DFT results

* a-InGaO (In:Ga = 1:1), H atom (neighbours Ga at 1.56 Å (which has 3 O), In at 2.24 Å (5 O); nearest O at 2.69 and 2.85 Å) at an O vacancy holding one H (charge -1; as H on metal; the missing O was bonded to 2 In and 1 Ga; nearest metals Ga at 1.9 Å, In at 2.3 Å, In at 2.5 Å, In at 3.6 Å and Ga at 3.7 Å): HSE06 on r2SCAN geometries (remark: such values missed their lab check, which had only other elements; a learned potential made the glass; it may ionize in a larger cell; metals trap two of the electrons, and in HSE06 such forms are almost never as stable as charge +1) ²H C_Q 0.083 MHz, asymmetry parameter η of the electric field gradient tensor 0.10
* amorphous In-Ga-Zn-O (In:Ga:Zn = 3:2:1), H atom (neighbours Ga at 1.71 Å (which has 4 O), In at 1.95 Å (5 O); nearest O at 2.44 and 2.73 Å; H at 2.10 Å) at an O vacancy holding two H (charge 0; as two H on metals; the missing O was bonded to 1 In and 2 Ga; nearest metals Ga at 2.1 Å, In at 2.1 Å, Ga at 2.4 Å, Ga at 3.2 Å and In at 3.7 Å): r²SCAN (remark: such values missed their lab check, which had only other elements; a learned potential made the glass) ²H C_Q 0.058 MHz, asymmetry parameter η of the electric field gradient tensor 0.34
* a-GaZnO (Ga:Zn = 1:1), H atom (of a hydroxyl; nearest O at 0.973 and 2.10 Å; its O has Ga at 1.86 Å (which has 4 O), Zn at 1.95 Å (4 O)) at interstitial H (charge +1; as a hydroxyl; nearest metals Ga at 2.4 Å, Zn at 2.6 Å, Zn at 2.9 Å, Ga at 3.2 Å and Zn at 3.2 Å): HSE06 on r2SCAN geometries (remark: such values missed their lab check, which had only other elements; a learned potential made the glass; includes a lasting rearrangement of the glass) ²H C_Q 0.272 MHz, asymmetry parameter η of the electric field gradient tensor 0.08
* a-InZnO (In:Zn = 2:1), H atom (of a hydroxyl; nearest O at 1.012 and 1.61 Å; its O has In at 2.19 Å (which has 6 O), In at 2.22 Å (6 O), In at 2.25 Å (6 O)) at interstitial H (charge +1; as a hydroxyl; nearest metals In at 2.6 Å, In at 2.7 Å, In at 2.8 Å, In at 2.9 Å and In at 3.0 Å): HSE06 on r2SCAN geometries (remark: such values missed their lab check, which had only other elements; a learned potential made the glass) ²H C_Q 0.165 MHz, asymmetry parameter η of the electric field gradient tensor 0.06
* amorphous form of Ga<sub>2</sub>O<sub>3</sub>, H atom (of a hydroxyl; nearest O at 0.991 and 1.68 Å; its O has Ga at 1.86 Å (which has 4 O), Ga at 1.91 Å (5 O)) at interstitial H (charge -1; as a hydroxyl; nearest metals Ga at 2.5 Å, Ga at 2.5 Å, Ga at 2.7 Å, Ga at 3.2 Å and Ga at 3.2 Å): r²SCAN (remark: such values missed their lab check, which had only other elements; a learned potential made the glass; metals trap two of the electrons) ²H C_Q 0.211 MHz, asymmetry parameter η of the electric field gradient tensor 0.10
* a-InZnO (In:Zn = 1:3), H atom (neighbours Zn at 1.76 Å (which has 3 O), Zn at 1.80 Å (3 O), Zn at 1.91 Å (3 O); nearest O at 2.77 and 2.84 Å) at an O vacancy holding two H (charge +2; as one H on metal and a hydroxyl; the missing O was bonded to 4 Zn; nearest metals Zn at 1.9 Å, Zn at 1.9 Å, Zn at 2.1 Å, Zn at 3.2 Å and Zn at 3.4 Å): r²SCAN (remark: such values missed their lab check, which had only other elements; a learned potential made the glass) ²H C_Q -0.037 MHz, asymmetry parameter η of the electric field gradient tensor 0.56
* a-InZnO (In:Zn = 5:1), H atom (neighbours In at 1.74 Å (which has 5 O), In at 1.83 Å (5 O); nearest O at 2.52 and 2.60 Å) at interstitial H (charge -1; as H on metal; nearest metals In at 1.7 Å, In at 1.8 Å, In at 2.7 Å, Zn at 3.4 Å and Zn at 3.6 Å): r²SCAN (remark: such values missed their lab check, which had only other elements; a learned potential made the glass; usually not the lowest form at this charge) ²H C_Q 0.099 MHz, asymmetry parameter η of the electric field gradient tensor 0.17
* amorphous Ga-Zn oxide (Ga:Zn = 5:1), H atom (of a hydroxyl; nearest O at 1.007 and 1.55 Å; its O has Ga at 1.86 Å (which has 4 O), Ga at 2.04 Å (5 O)) at interstitial H (charge +1; as a hydroxyl; nearest metals Ga at 2.3 Å, Ga at 2.5 Å, Zn at 2.6 Å, Ga at 2.6 Å and Zn at 3.1 Å): LAK on r2SCAN geometries (remark: such values missed their lab check, which had only other elements; a learned potential made the glass) ²H C_Q 0.167 MHz, asymmetry parameter η of the electric field gradient tensor 0.11
* amorphous In-Ga-Zn-O (In:Ga:Zn = 3:1:1), H atom (neighbours In at 1.86 Å (which has 5 O), In at 1.93 Å (5 O); nearest O at 2.51 and 2.52 Å) at interstitial H (charge -1; as H on metal; nearest metals In at 1.9 Å, In at 1.9 Å, Ga at 3.2 Å, Ga at 3.3 Å and Ga at 3.3 Å): r²SCAN (remark: such values missed their lab check, which had only other elements; a learned potential made the glass; usually not the lowest form at this charge) ²H C_Q 0.046 MHz, asymmetry parameter η of the electric field gradient tensor 0.58
* a-GaZnO (Ga:Zn = 1:5), H atom (neighbours Zn at 1.68 Å (which has 3 O), Zn at 1.71 Å (3 O), Zn at 2.19 Å (3 O); nearest O at 2.58 and 2.68 Å) at an O vacancy holding two H (charge 0; as two H on metals; the missing O was bonded to 4 Zn; nearest metals Zn at 2.0 Å, Zn at 2.1 Å, Zn at 2.4 Å, Zn at 2.8 Å and Zn at 2.9 Å): r²SCAN (remark: such values missed their lab check, which had only other elements; a learned potential made the glass; includes a lasting rearrangement of the glass) ²H C_Q 0.050 MHz, asymmetry parameter η of the electric field gradient tensor 0.79
* amorphous form of InGaZnO<sub>4</sub>, H atom (neighbours Ga at 1.63 Å (which has 4 O), In at 2.24 Å (5 O); nearest O at 2.49 and 2.52 Å) at an O vacancy with one H 4.1 Å away (charge -1; as H on metal; the missing O was bonded to 2 Ga and 1 Zn; the metals nearest to the vacant site are In at 2.0 Å, In at 2.1 Å, In at 2.4 Å, Ga at 2.8 Å and Ga at 3.5 Å): LAK on r2SCAN geometries (remark: such values missed their lab check, which had only other elements; a learned potential made the glass; it may ionize in a larger cell; metals trap two of the electrons, and in HSE06 such forms are almost never as stable as charge +1) ²H C_Q 0.050 MHz, asymmetry parameter η of the electric field gradient tensor 0.28
* amorphous In-Ga-Zn-O (In:Ga:Zn = 2:1:2), H atom (of a hydroxyl; nearest O at 1.004 and 1.64 Å; its O has Ga at 1.96 Å (which has 5 O), In at 2.26 Å (6 O), In at 2.26 Å (6 O)) at interstitial H (charge +1; as a hydroxyl; nearest metals Ga at 2.5 Å, Ga at 2.5 Å, Zn at 2.6 Å, In at 2.7 Å and In at 2.7 Å): HSE06 on r2SCAN geometries (remark: such values missed their lab check, which had only other elements; a learned potential made the glass; includes a lasting rearrangement of the glass) ²H C_Q 0.184 MHz, asymmetry parameter η of the electric field gradient tensor 0.04
* amorphous In-Ga-Zn-O (In:Ga:Zn = 1:4:1), H atom (neighbours Ga at 1.55 Å (which has 3 O), Ga at 2.16 Å (5 O); nearest O at 2.58 and 2.63 Å) at an O vacancy holding one H (charge +1; as H on metal; the missing O was bonded to 1 In and 3 Ga; nearest metals Ga at 1.9 Å, Ga at 2.1 Å, Ga at 2.5 Å, In at 2.5 Å and Ga at 3.2 Å): r²SCAN (remark: such values missed their lab check, which had only other elements; a learned potential made the glass) ²H C_Q 0.088 MHz, asymmetry parameter η of the electric field gradient tensor 0.06
* amorphous Ga-Zn oxide (Ga:Zn = 2:1), H atom (neighbours Zn at 1.69 Å (which has 3 O), Ga at 1.75 Å (4 O); nearest O at 2.48 and 2.64 Å) at an O vacancy holding one H (charge -1; as H on metal; the missing O was bonded to 2 Ga and 2 Zn; nearest metals Ga at 1.8 Å, Zn at 2.1 Å, Zn at 2.1 Å, Ga at 2.4 Å and Ga at 3.3 Å): r²SCAN (remark: such values missed their lab check, which had only other elements; a learned potential made the glass; metals trap two of the electrons; includes a lasting rearrangement of the glass) ²H C_Q 0.070 MHz, asymmetry parameter η of the electric field gradient tensor 0.23
* a-InGaO (In:Ga = 1:5), H atom (neighbours Ga at 1.62 Å (which has 4 O), Ga at 1.89 Å (4 O); nearest O at 2.48 and 2.63 Å) at an O vacancy with one H 3.2 Å away (charge -1; as H on metal; the missing O was bonded to 3 Ga; the metals nearest to the vacant site are Ga at 1.6 Å, In at 1.8 Å, Ga at 2.1 Å, Ga at 3.1 Å and Ga at 3.4 Å): r²SCAN (remark: such values missed their lab check, which had only other elements; a learned potential made the glass; metals trap two of the electrons, and in HSE06 such forms are almost never as stable as charge +1) ²H C_Q 0.090 MHz, asymmetry parameter η of the electric field gradient tensor 0.04
* a-InGaO (In:Ga = 2:1), H atom (neighbours Ga at 1.55 Å (which has 3 O); nearest O at 2.70 and 2.78 Å) at an O vacancy holding one H (charge +1; as H on metal; the missing O was bonded to 2 In and 2 Ga; nearest metals Ga at 1.8 Å, Ga at 2.6 Å, In at 2.7 Å, Ga at 3.5 Å and Ga at 3.5 Å): r²SCAN (remark: such values missed their lab check, which had only other elements; a learned potential made the glass; includes a lasting rearrangement of the glass) ²H C_Q 0.079 MHz, asymmetry parameter η of the electric field gradient tensor 0.05
* amorphous In-Ga-Zn oxide (In:Ga:Zn = 1:1:2), H atom (neighbours Zn at 1.68 Å (which has 3 O), In at 1.91 Å (5 O); nearest O at 2.59 and 2.82 Å) at an O vacancy holding one H (charge -1; as H on metal; the missing O was bonded to 2 In and 2 Zn; nearest metals Zn at 1.9 Å, In at 2.1 Å, Zn at 2.7 Å, In at 3.0 Å and Ga at 3.2 Å): r²SCAN (remark: such values missed their lab check, which had only other elements; a learned potential made the glass; metals trap two of the electrons, and in HSE06 such forms are almost never as stable as charge +1) ²H C_Q 0.057 MHz, asymmetry parameter η of the electric field gradient tensor 0.42
* amorphous In-Ga-Zn-O (In:Ga:Zn = 5:1:6), H atom (neighbours In at 1.80 Å (which has 3 O), In at 2.05 Å (4 O); nearest O at 2.25 and 2.74 Å) at an O vacancy holding one H (charge -1; as H on metal; the missing O was bonded to 4 In; nearest metals In at 1.5 Å, In at 2.1 Å, In at 2.2 Å, In at 2.5 Å and Zn at 3.7 Å): r²SCAN (remark: such values missed their lab check, which had only other elements; a learned potential made the glass; it may ionize in a larger cell; metals trap two of the electrons, and in HSE06 such forms are almost never as stable as charge +1) ²H C_Q 0.056 MHz, asymmetry parameter η of the electric field gradient tensor 0.13
* amorphous In-Ga-Zn-O (In:Ga:Zn = 2:1:3), H atom (of a hydroxyl; nearest O at 1.014 and 1.61 Å; its O has Zn at 2.05 Å (which has 5 O), Zn at 2.09 Å (5 O), In at 2.27 Å (6 O)) at interstitial H (charge -1; as a hydroxyl; nearest metals Zn at 2.2 Å, In at 2.4 Å, In at 2.6 Å, Zn at 2.7 Å and Zn at 2.8 Å): LAK on r2SCAN geometries (remark: such values missed their lab check, which had only other elements; a learned potential made the glass; it may ionize in a larger cell; metals trap two of the electrons, and in HSE06 such forms are almost never as stable as charge +1) ²H C_Q 0.154 MHz, asymmetry parameter η of the electric field gradient tensor 0.09
* amorphous In-Ga-Zn-O (In:Ga:Zn = 1:2:1), H atom (of a hydroxyl; nearest O at 1.017 and 1.51 Å; its O has Ga at 1.85 Å (which has 4 O), Zn at 2.10 Å (4 O), Zn at 2.23 Å (3 O)) at interstitial H (charge -1; as a hydroxyl; nearest metals Ga at 2.2 Å, Zn at 2.4 Å, Zn at 2.5 Å, Ga at 2.5 Å and Zn at 2.6 Å): LAK on r2SCAN geometries (remark: such values missed their lab check, which had only other elements; a learned potential made the glass; metals trap two of the electrons, and in HSE06 such forms are almost never as stable as charge +1; includes a lasting rearrangement of the glass) ²H C_Q 0.146 MHz, asymmetry parameter η of the electric field gradient tensor 0.13
* amorphous form of In<sub>2</sub>O<sub>3</sub>, H atom (of a hydroxyl; nearest O at 0.980 and 1.86 Å; its O has In at 2.22 Å (which has 5 O), In at 2.30 Å (6 O), In at 2.38 Å (6 O)) at interstitial H (charge +1; as a hydroxyl; nearest metals In at 2.4 Å, In at 2.6 Å, In at 2.7 Å, In at 2.9 Å and In at 3.0 Å): LAK on r2SCAN geometries (remark: such values missed their lab check, which had only other elements; a learned potential made the glass) ²H C_Q 0.250 MHz, asymmetry parameter η of the electric field gradient tensor 0.01
* amorphous In-Ga-Zn oxide (In:Ga:Zn = 1:1:4), H atom (neighbours Zn at 1.64 Å (which has 3 O), Zn at 1.67 Å (4 O); nearest O at 2.63 and 2.77 Å) at interstitial H (charge -1; as H on metal; nearest metals Zn at 1.6 Å, Zn at 1.7 Å, Ga at 3.0 Å, Ga at 3.1 Å and Zn at 3.6 Å): LAK on r2SCAN geometries (remark: such values missed their lab check, which had only other elements; a learned potential made the glass; usually not the lowest form at this charge) ²H C_Q 0.073 MHz, asymmetry parameter η of the electric field gradient tensor 0.34
* amorphous In-Ga-Zn-O (In:Ga:Zn = 4:1:1), H atom (of a hydroxyl; nearest O at 0.991 and 1.77 Å; its O has Ga at 2.05 Å (which has 6 O), In at 2.26 Å (5 O), In at 2.34 Å (6 O)) at interstitial H (charge +1; as a hydroxyl; nearest metals Ga at 2.7 Å, In at 2.7 Å, In at 2.8 Å, In at 2.9 Å and In at 3.0 Å): LAK on r2SCAN geometries (remark: such values missed their lab check, which had only other elements; a learned potential made the glass; includes a lasting rearrangement of the glass) ²H C_Q 0.217 MHz, asymmetry parameter η of the electric field gradient tensor 0.05
* a-InGaO (In:Ga = 3:1), H atom (of a hydroxyl; nearest O at 0.972 and 2.11 Å; its O has In at 2.25 Å (which has 6 O), In at 2.25 Å (6 O), In at 2.63 Å (6 O)) at interstitial H (charge +1; as a hydroxyl; nearest metals Ga at 2.5 Å, In at 2.5 Å, In at 2.6 Å, In at 2.6 Å and In at 3.1 Å): r²SCAN (remark: such values missed their lab check, which had only other elements; a learned potential made the glass) ²H C_Q 0.274 MHz, asymmetry parameter η of the electric field gradient tensor 0.05
* amorphous In-Ga-Zn-O (In:Ga:Zn = 2:3:1), H atom (of a hydroxyl; nearest O at 0.989 and 1.70 Å; its O has Ga at 1.96 Å (which has 5 O), Ga at 2.09 Å (5 O), In at 2.19 Å (6 O)) at interstitial H (charge +1; as a hydroxyl; nearest metals Ga at 2.6 Å, Ga at 2.6 Å, In at 2.7 Å, Zn at 2.8 Å and Ga at 2.8 Å): LAK on r2SCAN geometries (remark: such values missed their lab check, which had only other elements; a learned potential made the glass; includes a lasting rearrangement of the glass) ²H C_Q 0.215 MHz, asymmetry parameter η of the electric field gradient tensor 0.03
* amorphous In-Ga-Zn-O (In:Ga:Zn = 1:3:6), H atom (neighbours Zn at 1.65 Å (which has 3 O), Zn at 1.66 Å (3 O); nearest O at 2.59 and 2.65 Å) at an O vacancy holding one H (charge -1; as H on metal; the missing O was bonded to 1 In, 1 Ga and 2 Zn; nearest metals Zn at 1.9 Å, Zn at 2.0 Å, Ga at 2.0 Å, In at 2.2 Å and Zn at 2.8 Å): LAK on r2SCAN geometries (remark: such values missed their lab check, which had only other elements; a learned potential made the glass; it may ionize in a larger cell; metals trap two of the electrons, and in HSE06 such forms are almost never as stable as charge +1) ²H C_Q 0.091 MHz, asymmetry parameter η of the electric field gradient tensor 0.09
* a-InGaO (In:Ga = 1:2), H atom (neighbours Ga at 1.54 Å (which has 3 O), Ga at 2.10 Å (5 O); nearest O at 2.41 and 2.42 Å) at an O vacancy with two H 3.5 and 4.1 Å away (charge 0; as two H on metals; the missing O was bonded to 1 In and 2 Ga; the metals nearest to the vacant site are Ga at 2.0 Å, In at 2.0 Å, Ga at 2.3 Å, In at 3.0 Å and In at 3.5 Å): HSE06 on r2SCAN geometries (remark: such values missed their lab check, which had only other elements; a learned potential made the glass) ²H C_Q 0.089 MHz, asymmetry parameter η of the electric field gradient tensor 0.17
* amorphous In-Ga-Zn-O (In:Ga:Zn = 2:1:1), H atom (of a hydroxyl; nearest O at 0.971 and 2.05 Å; its O has Zn at 2.07 Å (which has 4 O), Zn at 2.07 Å (4 O), In at 2.45 Å (4 O)) at interstitial H (charge -1; as a hydroxyl; nearest metals Zn at 2.4 Å, Zn at 2.4 Å, Ga at 2.8 Å, In at 2.9 Å and Ga at 3.0 Å): r²SCAN (remark: such values missed their lab check, which had only other elements; a learned potential made the glass; it may ionize in a larger cell; metals trap two of the electrons, and in HSE06 such forms are almost never as stable as charge +1) ²H C_Q 0.280 MHz, asymmetry parameter η of the electric field gradient tensor 0.04
* amorphous In-Ga-Zn-O (In:Ga:Zn = 10:1:1), H atom (neighbours Ga at 1.62 Å (which has 4 O), In at 2.17 Å (5 O); nearest O at 2.62 and 2.71 Å) at an O vacancy holding two H (charge 0; as two H on metals; the missing O was bonded to 3 In and 1 Ga; nearest metals Ga at 1.8 Å, In at 2.3 Å, In at 2.4 Å, In at 2.5 Å and In at 3.6 Å): r²SCAN (remark: such values missed their lab check, which had only other elements; a learned potential made the glass; includes a lasting rearrangement of the glass) ²H C_Q 0.070 MHz, asymmetry parameter η of the electric field gradient tensor 0.08
* amorphous In-Zn oxide (In:Zn = 1:2), H atom (neighbours Zn at 1.66 Å (which has 4 O), In at 1.84 Å (4 O); nearest O at 2.56 and 2.67 Å) at an O vacancy holding two H (charge 0; as two H on metals; the missing O was bonded to 2 In and 1 Zn; nearest metals Zn at 1.8 Å, In at 1.9 Å, In at 2.4 Å, In at 3.1 Å and Zn at 3.6 Å): HSE06 on r2SCAN geometries (remark: such values missed their lab check, which had only other elements; a learned potential made the glass) ²H C_Q 0.052 MHz, asymmetry parameter η of the electric field gradient tensor 0.64
* a-GaZnO (Ga:Zn = 1:2), H atom (of a hydroxyl; nearest O at 0.968 and 2.24 Å; its O has Zn at 2.05 Å (which has 3 O), Zn at 2.08 Å (5 O), Zn at 2.16 Å (5 O)) at interstitial H (charge -1; as a hydroxyl; nearest metals Zn at 2.2 Å, Zn at 2.4 Å, Zn at 2.4 Å, Zn at 2.4 Å and Zn at 2.7 Å): LAK on r2SCAN geometries (remark: such values missed their lab check, which had only other elements; a learned potential made the glass; metals trap two of the electrons, and in HSE06 such forms are almost never as stable as charge +1; includes a lasting rearrangement of the glass) ²H C_Q 0.303 MHz, asymmetry parameter η of the electric field gradient tensor 0.01